First-principles data

an isolated slab with 6 metal-atom layers built from bulk ferroelectric Pca21 ZrO2 in the (011) orientation (polar c axis, bare surfaces) was studied in HSE06 on r2SCAN+rVV10 geometries (remark: not checked against measurements; includes the effect of the field from its faces' net charge; it may have no barrier to the lower form; only metastable), where its surface excess energy per unit area relative to the parent crystal, averaged over both sides equals 1.646 J/m2 and its ΔE vs. bulk monoclinic (P21/c) equals 710.4 meV per cation.

an O vacancy near the interface of HfO2 on GaN(0001) (3.5 Å into the amorphous HfO2 from interface 2, the N face, (000-1), of GaN against HfO2, at a site bonded to 4 Hf, Fermi level at the VBM of GaN, against O2 molecules) was studied in HISS (remark: one site in one model; not checked against measurements), where its defect formation energy in charge state +1 equals 2.98 eV and its defect formation energy in charge state 0 equals 6.76 eV.

Within DD-PBE0 on HSE06 geometries, the B_Ga–V_As pair in cubic gallium(III) arsenide (charge 0, spin 1/2, about Cs symmetry, nucleus: As with 4 Ga at 2.45 to 2.46 Å, 5.87 Å from the atom with the most spin, mean of 2 alike) (remark: this charge is never the stable one) is found to have a ⁷⁵As NQCC of 10.7 MHz and a net spin within the atom's Voronoi cell of 0.020 electrons.

Within RPBE, a 3-atom Mn cluster on bare θ-TaN(0001), ending in Ta (lowest form found, unreacted with the surface) (remark: the same calculation in r2SCAN+rVV10 missed its lab check) is found to have a −E_form per atom of the adsorbed cluster, relative to isolated adatoms (positive = stable) of 0.16 eV, a single-atom removal energy, referenced to an isolated adatom on the surface of 0.62 eV and an Eb/n relative to isolated gas-phase atoms (positive = bound) of 3.18 eV.

Li/Sc co-doped zinc-blende ZnO (4.17% Li and 4.17% Sc, as fractions of cation sites) (fully relaxed Zn44Li2Sc2O48 supercell, one special quasi-random structure) was studied in DFT-LDA (remark: not checked against measurements), where its relative energy (wurtzite phase = 0) equals 23.1 meV per formula unit.

A Cr atom (bonded to 6 C, and to 3 Ru of the surface) of intact adsorbed Cr(CO)6 on adsorbate-free Ru(0001) (surface coverage 0.99 nm⁻²) was studied in r2SCAN on r2SCAN+rVV10 geometries (remark: at best metastable, as a reacted form is lower), where its ground-state Bader charge of Cr equals 1.19 e, its Bader charge on Cr in the core-hole state, including the charge of the hole equals 0.93 e and its number of electrons gained by the adsorbate on core-hole formation from Bader analysis, which overestimates the charge transfer equals 0.92.

Within DD-r2SCAN, a vacancy of Hf next to interstitial H in monoclinic HfO2 in P21/c (net spin 0 μB at charge +1 and 1 μB at charge 0, in a metastable form at charge 0) (remark: a lower electronic state was found; the host also self-traps holes; such values missed their lab check) is found to have a vertical absorption energy for exciting a valence band electron to the defect at charge +1 of 6.17 eV.

Within LAK ΔSCF on r2SCAN geometries, a Ga atom (neighbours O at 1.88, 1.91, 1.92, 1.92 and 1.98 Å; nearest metal Ga at 2.90 Å) in amorphous 1:4:1 indium-gallium-zinc oxide (pristine, quenched model 4) (remark: not checked against measurements; a learned potential made the glass) is found to have a core-electron binding energy shift ΔCEBE of Ga 2p from the Ga mean in the defect-free film of 0.18 eV.

the gas-phase silylation W(CH3)6 + SiH4 → W(SiH3)(CH3)5 + CH4 was studied in ωB97X-D3(BJ), where its r(W–Si) for the bond formed in the first product equals 2.51 Å, its Mayer bond index for the W-Si bond formed in the first product equals 0.98, its Hirshfeld partial charge on the W atom of the first product equals 0.53 e, its length of the newly formed H–C bond in the second product equals 1.10 Å and its H–C Mayer bond order in the second product (new bond) equals 1.00.

the aqueous cleavage of the Si-O bond of SiF3-OSiH3 (a cluster model of SiO2) by F⁻ (no further explicit waters, etchant at 1 mol/L, associative path) was studied in ωB97M-V/SMD//B3LYP-D4 (remark: this method missed its lab check; no saddle was found, so a constrained structure stands in for it; with so few waters the separated reactants lie too high, so the etchant seems too reactive), where its Gibbs free energy change ΔG on going from the separated reactants to the second TS (Si–O scission) at 25 °C equals 33.1 kJ/mol.

Li-B co-doped wurtzite ZnO with 8.33% Li and 8.33% B on the cation sites (fully relaxed, one Zn40Li4B4O48 SQS, uniform switching through the layered hexagonal (P6_3/mmc) structure) was studied in r2SCAN+rVV10 (remark: this method missed its lab check; real films switch at far lower fields), where its intrinsic coercive field for forward switching, from the steepest slope of the energy path equals 15.8 MV/cm and its ideal coercive field from the steepest point of the switching energy profile, backward equals 22.8 MV/cm.

The reaction O-H* + AlMe3 → O-AlMe2* + CH4 (first ligand exchange) on hydroxylated (0001) slab of hexagonal La2O3 bearing 10.0 OH per square nanometer of surface (surface cell area 1.20 nm²) was studied in HSE06-D3(BJ)//r2SCAN+rVV10 (remark: not checked against measurements; other bonds change too), where its overall reaction energy, from separated reactants to separated products equals -3.34 eV, its product-complex energy relative to the separated reactants (products adsorbed, not yet desorbed) equals -3.60 eV and its energy needed to release the adsorbed product into the gas phase equals 0.25 eV.

Within hybrid DFT (HSE06), an Os_Sn center in rutile stannic oxide (ground-state configuration in each charge state) (remark: not checked against measurements) is found to have a transition level ε(2+/+) measured from the VBM of 0.92 eV, a pressure derivative of the (+2/+1) level position above the valence-band maximum of 4 meV/GPa and a d(EC − ET)/dp, +2/+1 level of 52 meV/GPa.

Within rev-vdW-DF2, H2* → 2 H* on Al/Rh-terminated RhAl(110) at 8.9 CH3 nm⁻² precoverage (1.01 nm² surface supercell) (remark: getting through the layer probably has a higher barrier) is found to have a breaking H–H bond length in the transition state of 1.20 Å, a magnitude of the imaginary vibrational wavenumber at the saddle point, slab kept rigid of 747 1/cm, a net adsorbate charge at the transition state from Bader analysis of -0.11 e and a change in forward activation energy on including zero-point energy of 0.04 eV.

Within DD-RSH-CAM, a C_W center in 2H-tungsten disulphide (remark: a charge may not be stable; a further charge may be stable) is found to have a lowest thermodynamically stable charge state of -2 e.

Within r2SCAN+rVV10, a rearranged, otherwise bare β-Si3N4(0001) slab with H adatoms at an areal density of 9.3 nm⁻² (surface unit cell of 1.50 nm²) (remark: a rebuilt layer, which a real surface needn't reach) is found to have a ⟨q_Bader⟩ before modification, surface Si sites taking up 1 added H of 3.09 e, a mean atoms-in-molecules (AIM) Bader charge after the modification for surface Si having 1 added H in its coordination shell of 3.13 e, a mean d(Si–N) of intact back bonds, pre-modification, surface Si receiving 1 added H of 1.721 Å and a mean Si–N back-bond length after modification, intact back bonds of surface Si bonded to 1 added H of 1.730 Å.

monoclinic P21/c HfO2 with 12.5% cation-site Y doping and 3.12% of O sites vacant for charge compensation (in-plane lattice fixed to the polar phase's (001) plane at 0% biaxial strain, most stable orientation of this phase, one Hf28Y4O62 special quasirandom structure) was studied in HSE06 on r2SCAN+rVV10 geometries (remark: not checked against measurements), where its highest occupied level relative to that of the polar Pca2_1 film, aligned at the anions equals -0.06 eV and its CBM position referenced to the CBM of the polar Pca21 film, using anion alignment equals -0.16 eV.

Within PBEsol on r2SCAN geometries, an additional potassium atom in the amorphous Pd80Si20 matrix (relaxed from the largest voids, site-averaged) (remark: not checked against measurements; a learned potential made the glass) is found to have an E_sol (ref. bulk K) of 2.02 eV and a dissolution energy at the saddle point of the lowest-barrier hop, relative to bulk K of 3.33 eV.

Within r2SCAN+rVV10, the band of the rock of CH2 bonded to two C (mixed with the bend of CH bonded to two C and Ir; the higher in wavenumber of 2 such; one mode per cell) at the reacting site after the step O-H* + Ir(MeCp)(chd) → O-Ir(chd)* + MeCpH (chd = 1,3-cyclohexadiene) on α-cristobalite SiO2(101) with 4.9 single silanols per nm² (1.6 nm² cell) (remark: not checked against measurements; the product may have lower forms) is found to have an infrared intensity per cell for polarization perpendicular to the surface of 2.2 km/mol.

Within binary-encounter-Bethe (BEB) theory on G0W0 levels//ωB97X-D3(BJ), gaseous AlCl3(NHMe2) (name: trichloro(dimethylamine)aluminium) (remark: not checked against measurements) is found to have a rate coefficient for ionization by electron impact (Maxwell–Boltzmann distribution, k_BT_e = 2 eV) of 3.7e-16 m³/s, a rate coefficient for ionization by electron impact (Maxwell–Boltzmann distribution, k_BT_e = 3 eV) of 3.7e-15 m³/s, a rate coefficient for ionization by electron impact (Maxwell–Boltzmann distribution, k_BT_e = 5 eV) of 2.7e-14 m³/s and a rate coefficient for ionization by electron impact (Maxwell–Boltzmann distribution, k_BT_e = 10 eV) of 1.5e-13 m³/s.

A Si_Hf center in ordered Hf0.5Zr0.5O2 in Pc (μ_tot(q = 0) = 0 μB, μ_tot(q = -1) = 1 μB, q = -1 in a metastable atomic configuration) was studied in hybrid DFT (HSE06) (remark: it has rearranged away from the named sites; the host also self-traps holes; such values missed their lab check), where its spectral width of the emission at T = 0 K (h⁺ capture, initial q = -1) equals 0.55 eV.

the reaction 1/2 [Cu(Me-amd)]2(g) + 1/8 O2(g) → Cu(s) + 3/4 HMe-amd(g) + 1/4 CH3NC(CH3)NCO(g) (HMe-amd: N,N'-dimethylacetamidine, Me-amd: N,N'-dimethylacetamidinate) was studied in r2SCAN+rVV10//rev-vdW-DF2 (remark: this method missed its lab check, putting depositions too far uphill), where its ΔEel for the reaction equals -0.92 eV, its reaction free energy at 200 °C with each gas at 1 bar equals -1.31 eV, its reaction free energy at 300 °C with each gas at 1 bar equals -1.39 eV and its reaction free energy at 400 °C with each gas at 1 bar equals -1.47 eV.

The reaction Mg-O + NH3 → Mg-NH2 + H-O of one molecule with one Mg-O bond in non-crystalline MgSiO3 (barrier top at a typical 2.19 Å bond, attacked Mg 6-fold coordinated by O, leaving O bound to 1 Si and 3 Mg at 90°, 90° and 99° to the bond) was studied in r2SCAN+rVV10 (remark: a learned potential made the glass; other bonds change too; leaves out any barrier to the bond's final parting; a higher saddle may lie on the way), where its net atomic charge on the attacked Mg (Bader) equals 1.69 e, its net Bader charge on the departing O equals -1.57 e, its partial charge (Bader) on the molecule's N equals -1.50 e and its QTAIM charge of the transferred H atom equals 0.63 e.

the gas-phase ligand exchange SiH2(CH3)2 + BH3 → SiH3CH3 + BH2CH3 was studied in CCSD(T)//ωB97X-D3(BJ) (remark: not checked against measurements), where its enthalpy of the singlet transition state relative to the separated reactants at 298 K equals 58.1 kJ/mol.

the third transition state in the aqueous cleavage of the Si-Ge bond of SiH2-Ge on an edge of a ten-atom cage cut from silicon and capped with H, as on a (100) face, with Si elsewhere (a cluster model of SiGe) by HF (3 further explicit waters, etchant at 1 mol/L, associative path; at this point: 2 H transfers) was studied in ωB97M-V/SMD//B3LYP-D4, where its Wiberg bond index of the Si–Ge bond to the leaving group equals 0.05, its IAO partial charge of the central Si equals 0.90 e and its IAO charge on the leaving Ge equals -0.25 e.

the reaction HCOOH* → HCO* + OH* on Rh(211) precovered with 1.7 (MeCp) per nm² (1.78 nm² cell) was studied in harmonic transition-state theory on rev-vdW-DF2 (remark: this method missed its lab check on clean surfaces' barriers; the layer has a lower arrangement that the search missed; any barrier to entering the layer is left out), where its log10 of the reactive sticking probability at 300 °C, assuming no blocking by the layer equals 0.0.

Ge on P's site at the In core of the 30° Shockley partial in InP in F-43m (Burgers vector 1/6⟨112⟩, line along ⟨110⟩, glide plane (111), core structure: glide set, with its core atoms paired along the line, one defect per 16.7 Å of line) was studied in HSE06 on r2SCAN geometries (remark: the same calculation in r2SCAN missed its lab check in Si; includes the potential of a charged line, which depends on the cell), where its defect–dislocation binding energy (>0 attractive), Fermi level 65% up the band gap, core charge +1, bulk charge -1 equals 0.60 eV and its Eb to the dislocation (q = -1, Eb > 0 attractive) equals 0.20 eV.

the CH2C* → CHC* + H* step on a θ-CuAl2(101) slab with mixed Al/Cu termination was studied in harmonic transition-state theory on rev-vdW-DF2 (remark: this method missed its lab check on barriers; the surface itself rearranges), where its log10 of the rate constant of the forward reaction in s⁻¹ at 200 °C equals 2.7, its log10 of the rate constant of the forward reaction in s⁻¹ at 300 °C equals 4.5 and its log10 of the rate constant of the forward reaction in s⁻¹ at 400 °C equals 5.8.

A Ga atom (bonded to 4 O; 3.85 Å from the defect) at an O vacancy (charge +2; the missing O was bonded to 2 In and 1 Ga; nearest metals In at 2.5 Å, Ga at 2.6 Å, In at 2.6 Å, In at 3.2 Å and In at 3.5 Å) in amorphous 4:1:1 indium-gallium-zinc oxide was studied in DFT (r2SCAN) (remark: not checked against measurements; a learned potential made the glass; without the cell's charged background, about 0.2 eV higher per unit of positive charge; with the core hole its sign may differ), where its Ga 1s binding energy shift without final-state effects, relative to the Ga average in the defect-free film equals -0.03 eV and its initial-state ΔBE(Ga 1s) vs. the same atom without the defect equals 0.34 eV.

Within ωB97M-V/SMD//B3LYP-D4, transition state 3 of HF/H3O⁺ attack on the Si-Ge bond of the SiGe model cluster SiH2(GeH3)-GeH3 in water (3 further explicit waters, etchant at 1 mol/L, its parts already together, associative path; at this point: 2 H transfers) is found to have a Wiberg bond index of the Si–Ge bond to the leaving group of 0.04, an IAO partial charge of the central Si of 0.92 e and an IAO charge on the leaving Ge of -0.22 e.

A Be_Al center in ordered AlSb0.5As0.5 in P-4m2 (alloy with an ordered atomic arrangement) was studied in DD-RSH-CAM, where its shortest Be–As bond length, q = 0 equals 2.30 Å, its magnitude of the Be displacement from its lattice site for defect charge 0 equals 0.11 Å, its shortest Be–As bond length, q = -1 equals 2.34 Å and its magnitude of the Be displacement from its lattice site for defect charge -1 equals 0.00 Å.

Within hybrid DFT (HSE06), O interstitial near the amorphous SiO2/amorphous InGaZnO4 interface (depth 5.1 Å in amorphous InGaZnO4 measured from interface 1, 1 O bonds in the +2 charge state, 1 Ga + 1 In + 1 Zn bonds in the 0 charge state) (remark: one site in one model; includes a wider rearrangement of the stack; the defect moves or rebonds away from this site; not converged with the cell's size; its depth differs with its charge; this method missed its lab check) is found to have a U_eff = E(q+1) + E(q−1) − 2E(q) at q = +1 of -0.45 eV.